Computed values

crystal; space group; theory; DOS within ~0.4 eV of EF [states/eV per atom]
Zr4AgZn; P4/mmm; r²SCAN+D3(BJ)-ATM+SOC; 0.716